{"formula": "BAl5N6", "sg": "R32", "xc": "PBE0", "calculated band gap [eV]": 5.62}
{"formula": "InScSTe2", "case": "sheet, -1% biaxial strain in its plane", "xc": "hybrid DFT (HSE06)", "calculated band gap [eV]": 0.73}